DFT results

Crystal; Space group; Method; Remark; Pd2Ni2GeTi–Pt2Ni2GeTi mixing energy (P4mm endmembers as reference) [meV per atom]
Pd3PtNi4Ge2Ti2; I4mm; LDA; doubtful: it includes the strain energy of another functional's geometry; -20.86
PdPtNi2GeTi; P4mm; LDA; doubtful: it includes the strain energy of another functional's geometry; 24.79
PdPt3Ni4Ge2Ti2; I4mm; optPBE-vdW; doubtful: it includes the strain energy of another functional's geometry; -18.52